Simulation summary

r2SCAN run on SrMg3Zn12Te16 (space group I-4m2), (100) surface finished: surface energy σ = 0.29 J m⁻²
r2SCAN run on monoclinic Bi3AuO6(110) surface (space group P2/m) finished: surface energy σ = 0.40 J m⁻²
r²SCAN+rVV10 run on CsBiCdTe3 (space group Cmcm) finished: total magnetic moment per atom = 0.00 Bohr magnetons per atom
HSE06 run on Cu2ZnGeTe3S (space group Cm) finished: calculated smallest direct gap = 0.72 eV, crystallographic density D_x = 5.62 g/cc, E_compound − E_competing phases = 43 meV per atom
RPBE run on tetragonal FePd8(301) surface (space group I4/mmm) finished: DFT-RPBE adsorption energy E_ads of H = -0.44 eV
the study of a defect (r²SCAN, against HSE06's band edges) run on YTa3N6 (space group P21/m), interstitial Na finished: defect formation energy at mid-gap under the most favorable growth conditions = 3.78 eV, formation energy of the interstitial with the Fermi level at midgap, referenced to the pure element = 2.71 eV
r2SCAN run on tetragonal TaNb4W4(301) surface (space group I4/mmm) finished: electron work function = 4.66 eV
r²SCAN+rVV10 run on orthorhombic La2ZnO4 (space group Cmce) finished: cell volume per atom = 13.9 Å3/atom
r²SCAN+U run on orthorhombic ZnFeRhO4 (space group Imma) finished: total magnetic moment per atom = 0.00 Bohr magnetons per atom
r2SCAN run on hexagonal Ca4Mg3H14(20-21) surface (space group P-62m) finished: surface energy σ = 0.70 J m⁻²
r2SCAN run on monoclinic V15P64S (space group C2) finished: crystallographic density D_x = 3.43 g/cc, E_compound − E_competing phases = 43 meV per atom, cohesive energy = 4.00 eV atom⁻¹
RPBE run on orthorhombic Sr2Cu3Ge5 (space group Ibam) finished: ΔE_HCOO* (RPBE) = -1.62 eV, E_ads(COOH) − E_ads(HCOO) (RPBE) = 0.838 eV